When Ag2CaMg5 (space group Immm, #71) is calculated with r2SCAN+SOC (remark: doubtful: it includes the strain energy of another functional's geometry), the formation energy is -0.1 eV per atom.
When a (100) slab of InScSe3Zn (space group P21/m, #11) (14.6 Å film) is calculated with sX-LDA, the ionization energy is 5.4 eV.
When HfPd4Pt2Sc (space group P-4m2, #115) is calculated with r²SCAN, the calculated energy gap is 0.0 eV.
We ran r2SCAN+SOC on a (110) slab of Ta5W (space group P4/mmm, #123) (6.9 Å film) and found that its calculated energy gap is 0.0 eV.
When F6FeY (space group C2/m, #12) is calculated with LDA (remark: doubtful: it includes the strain energy of another functional's geometry), the formation energy is -3.2 eV per atom.
When Cd substituting for In in Au2BaBiIn (space group I-4m2, #119) (1 in 5) is calculated with r²SCAN, the substitution energy is 0.1 eV.
We ran TM on Au2GaLaSi (space group P4/nmm, #129) and found that its D(E) averaged from about 0.2 eV below to about 0.2 eV above E_F is 0.360 states/eV per atom.
We ran r²SCAN on a neutral O interstitial defect in BPd6SiSr2 (space group C2/m, #12) (30-atom cell, from the pure elements) and found that its defect formation energy is -2.3 eV.